(CH3)2NNH2(ad) → CH3N(CH2)NH2(ad) + H(ad) on EtCp/Ir(111) (EtCp precoverage 1.9 × 10¹⁴ cm⁻²), surface cell area 1.61 nm² by r²SCAN+rVV10//rev-vdW-DF2 (remark: the same calculation in rev-vdW-DF2 missed its lab check on clean surfaces' barriers; any barrier to entering the layer is left out) -> energy of the transition state relative to the gas-phase reactant -0.76 eV
substitutional F at the O site in amorphous InGaZnO4 quenched at 270 K/ps, at the oxygen site bound to gallium at 1.90 and 2.04 Å and to indium at 2.12 and 2.30 Å prior to defect formation by DD-PBE0 (remark: a learned potential made the glass; not checked against measurements; one site in one model; includes a lasting rearrangement of the glass) -> Fermi level, counted upwards from the conduction band minimum, at which the ion takes two electrons and parts into a neutral O vacancy and a distant ion (charge +1) 0.38 eV
glassy Ga2O3, reaction Ga-O + NH3 → Ga-NH2 + H-O of one molecule with one Ga-O bond, for one representative 1.84 Å Ga–O bond, attacked Ga coordinated by 4 O, leaving O by 3 Ga, at 114° and 114° to the breaking bond by rev-vdW-DF2 on r²SCAN+rVV10 geometries (remark: barely checked against measurements; a learned potential made the glass; other bonds change too; probably about 0.2 eV too low, to judge by coupled cluster on molecules; the search is unsure in glasses with a metal; the attacked bond doesn't fully break; includes a lasting rearrangement of the glass) -> transition-state energy (relative to the free gas and the empty glass) 2.58 eV
InP (indium phosphide) in No. 216, In-site As in the core of the 90° In-core Shockley partial, Burgers vector 1/6⟨112⟩, line along ⟨110⟩, glide plane (111), core structure: glide set, with the double-period reconstruction, one defect per 16.7 Å of line by r2SCAN (remark: this method missed its lab check in Si) -> binding energy to the dislocation (positive if they attract, charge 0) 1.22 eV
F-decorated V_O near the interface between SiO2 and the polar Al0.25Ga0.75N surfaces, 1.0 Å into amorphous SiO2 from interface 1 (metal-polar Al0.25Ga0.75N(0001)/SiO2) by TASK (remark: one site in one model; the same calculation in HSE06 missed its lab check) -> transition level above valence band of Al0.25Ga0.75N (+1/-1) 3.20 eV
O interstitial near the amorphous HfO2/amorphous InGaZn4O7 interface, 0.5 Å into the amorphous InGaZn4O7 from interface 1, bonded to 1 Ga + 1 In + 2 Zn at charge 0, bonded to 1 Ga + 1 In + 2 Zn at charge -2 by r2SCAN (remark: one site in one model; a metastable level in HSE06; the glass itself may hold the carrier; includes a wider rearrangement of the stack; the defect moves or rebonds away from this site; the same calculation in HSE06 missed its lab check) -> transition level above valence band of amorphous InGaZn4O7 (0/-1) 1.00 eV, transition level above valence band of amorphous InGaZn4O7 (-1/-2) 0.89 eV
(0001) surface of AlN with three fluorine atoms for every four outermost aluminum atoms, O atom (bonded to 2 H, and to Al of the surface; donating 2 H bonds to F) of intact adsorbed H2O, adsorbed at a surface density of 1.00 × 10¹⁴ per cm² by HSE06 ΔSCF on r²SCAN+rVV10 geometries (remark: not checked against measurements; the slab has an unscreened polarization field; a bond of the surface opens) -> core-level O 1s binding-energy shift (relative to O bonded to 2 H in gaseous H2O) 0.66 eV
OH-terminated amorphous SiO2 (4.1 OH nm⁻²), band of the O-H stretch of weakly hydrogen-bonded OH bonded to Si (one mode per cell) at the reacting site before the step O-H* + (O)2Hf(C5H5)(NMe2)* → (O)3Hf(C5H5)* + HNMe2 (earlier: HfCp(NMe2)3 binds at O-H and loses NMe2 as HNMe2, then the grafted group loses NMe2 as HNMe2 to another O-H), cell area 1.5 nm² by rev-vdW-DF2 (remark: one small patch, and a learned potential made the glass) -> mean length of the stretching bonds 0.976 Å
gas-phase ScBr3···SiH(CH3)3 adduct formed prior to ligand exchange to ScHBr2 and SiBr(CH3)3, multiplicity: singlet by ωB97X-D3(BJ) -> Si-Br distance (bond that the reaction forms) 3.94 Å, Si-Br Mayer bond order (bond that the reaction forms) 0.00
zinc-blende aluminum phosphide in No. 216, Ca replacing Al (Ca(Al)), using elemental reference phases for the atomic chemical potentials by r²SCAN with HSE06 band edges (remark: not checked against measurements) -> formation energy with Fermi level in mid gap 1.22 eV, most stable charge with Fermi level in mid gap -1 e
•N≡Si2Ga dangling bond with an added H, near the interface of Si3N4 on polar-face GaN, 1.1 Å from the Ga-face GaN (0001) interface (interface 1) into the amorphous Si3N4 by r2SCAN (remark: one site in one model; a lower structure may be missing; not checked against measurements) -> binding energy (positive if bound) relative to interstitial H 1.8 Å into the amorphous Si3N4 (Fermi level at mid-gap of GaN) 0.01 eV, binding energy (positive if bound) relative to interstitial H 1.8 Å into the amorphous Si3N4 (Fermi level at the CBM of GaN) 0.01 eV
reaction Al(C2H5)3* → Al(C2H5)2* + C2H5* on Al/Ni-terminated NiAl(110) precovered with 3.0 Me-amd per nm², 1.64 nm² cell, Me-amd: N,N'-dimethylacetamidinate by rev-vdW-DF2 (remark: this method missed its lab check on clean surfaces' barriers; the barrier may be too high, as the path starts above the reactants' lowest state; it binds differently on the clean surface; the clean surface's cell may differ in width) -> energy of the transition state less that on the clean surface, both relative to the gas 2.16 eV
free monolayer of h-BN, one impact of a neutral 25 eV F atom, incident along the normal, aimed at a point 0.1 Å from the highest B atom, on a line that passes 0.10 Å from B at the top and 1.38 Å from N at the top, slab at 0 K, at the moment of the greatest force on the projectile by r²SCAN molecular dynamics (remark: one trajectory, not a mean) -> force on the projectile 85.4 eV/Å, distance from the projectile to the nearest B atom 0.92 Å, depth of the projectile (below the host's highest atom, negative above it) -0.91 Å, kinetic energy of the projectile 5.30 eV
interstitial H near the interface of Si3N4 on Si(001), 0.4 Å into the amorphous Si3N4 from interface 1, bonded to 1 N at charge +1, bonded to 1 Si at charge -1, Fermi level at the VBM of Si, against H2 molecules by HSE06 (remark: one site in one model; its rebonding leaves an atom further out short of a bond; not checked against measurements) -> formation energy (charge 0) 1.34 eV
Hf on Ru's site in amorphous Ru72B28, mean over sites by r2SCAN (remark: this method missed its lab check; a learned potential made the glass; some hops differ from the host atom's; only 1 site gave a value; sites were chosen for an easy hop of the host's atom) -> activation energy of the vacancy hop relative to Ru's own (barrier difference less binding) -1.49 eV
wurtzite gallium nitride, vacancy–Ge complex (V(N)–Ge(Ga)), total spin moment of 0 μB in the +2 charge state and 1 μB in the +1 charge state, with a metastable structure in the +1 charge state by HISS + one-dimensional multiphonon theory with HSE06 coupling (remark: the pair isn't bound at some charges; from an extrapolated curve; such values missed their lab check badly, and real capture can be far faster) -> direct multiphonon capture cross-section at 300 K (electron capture at charge +2) 3.5e-14 cm²
aqueous 1:1 reaction between [Si(C3H2O4)(OH)4]²⁻ and neutral C3H4O4 yielding [Si(C3H2O4)2(OH)2]²⁻ with loss of 2 H2O, ligand, in any protonation state: malonate by DLPNO-CCSD(T)/CBS//B3LYP-D4 plus ωB97M-V/SMD solvation with no outer waters (remark: not checked against measurements, and ωB97M-V/SMD's mean absolute error on binding constants is 9.3 log units) -> log10 of the equilibrium constant at 25 °C 6.0
OH-covered bixbyite In2O3(111), bridging OH site density 3.4 per nm², reaction OH* + tBuOH → OtBu* + H2O (surface group's replacement), 1.78 nm² surface cell by r²SCAN+rVV10 -> H-O distance at the transition state (a bond that the reaction forms) 1.18 Å, In-O distance at the transition state (a bond that the reaction forms) 2.19 Å, O-H distance at the transition state (a bond that the reaction breaks) 1.22 Å, In-O distance at the transition state (a bond that the reaction breaks, shorter of two) 2.17 Å, In-O distance at the transition state (a bond that the reaction breaks, longer of two) 3.65 Å, lower bound on the transition state's imaginary frequency 56 cm-1
Si(111), with one F on each top Si atom, etch step (*Si)2SiF2 + Br2(g) → (*Si)SiBrF2 + *SiBr (Br2 breaking the Si-Si back bond; once the site has reacted with 1 F2), 1.15 nm² cell by rev-vdW-DF2//r²SCAN+rVV10 (remark: not checked against measurements; an adsorbed atom starts beneath the surface; other bonds change too) -> reaction energy (from the separated reactants to the product) -1.03 eV, reaction energy (from the separated reactants to the product, at the best site found) -1.13 eV
ordered Hf0.5Zr0.5O2 in No. 7, H–Ti complex (H(i)–Ti(Hf)), polar orthorhombic phase, Hf and Zr in alternate (001) planes, charge -2, spin 1/2, about C1 symmetry, nucleus: Hf with 1 H at 1.98 Å and 7 O at 2.06 to 2.49 Å, 3.61 Å from the atom with the most spin by HSE06 -> net spin on the atom (in its Voronoi cell) 0.001 electrons, net d spin on the atom (in its PAW sphere) 0.001 electrons
an antiparallel bilayer of MgCl2 on PtSe2 in AbC AcB stacking, sites lettered from the bottom, anions in capitals, strained to a common lattice by r²SCAN+rVV10 (remark: not checked against measurements) -> theoretical band gap 1.55 eV
Si diffusion along the Σ3 (112)[1-10] symmetric tilt grain boundary in fcc Al by r2SCAN (remark: this method missed its lab check) -> segregation energy from its most stable site in bulk Al (negative if bound) -0.21 eV
fully strained Al0.25Ga0.75N epilayer on GaN(0001), Ga atom (bonded to 3 N at 1.95 to 2.00 Å; 1.9 Å from the defect's centre; 6.3 Å into the GaN from the interface at the Ga face (0001) of GaN) at an N vacancy (charge 0; spin moment 1 μB; 6.2 Å into the GaN from the interface at the N face (000-1) of GaN) in a stack by PBEsol ΔSCF on HSE06 geometries (remark: atoms' shifts narrowly missed their lab check; one small model of the interface; the alloy is an ordered stand-in) -> initial-state part of the Ga 2p shift (relative to the same atom without the defect) 0.38 eV, final-state (screening) part of the Ga 2p shift (relative to the same atom without the defect) -0.60 eV
alpha-Al2O3 in R-3c, Zr on Al's site next to interstitial H, charge -2, spin 1, about C3 symmetry, nucleus: H with 1 Al at 1.61 Å and 1 Zr at 1.78 Å, part of the defect, 1.78 Å from the atom with the most spin by PBEsol on HSE06 geometries (remark: not a gapped ground state in this method) -> isotropic ¹H hyperfine coupling a -14.5 MHz, axial ¹H hyperfine coupling b (A∥ = a + 2b) 4.65 MHz, net spin on the atom (in its Voronoi cell) 0.116 electrons